DFT results

| Compound | Symmetry | Case | Functional | Remark | Axial hyperfine parameter b of ⁹¹Zr (defined by A∥ = a + 2b) [MHz] |
|---|---|---|---|---|---|
| monoclinic ZrO2 | P21/c | Ca on Zr's site next to Si on Zr's site, charge -1, spin 1/2, about C1 symmetry, nucleus: Zr with 7 O at 2.03 to 2.24 Å, 2.22 Å from the atom with the most spin | r2SCAN on HSE06 geometries | this charge is never the stable one; the isotropic part lacks core polarization; in a test radical the isotropic part was over 25% off the all-electron value | 0.42 |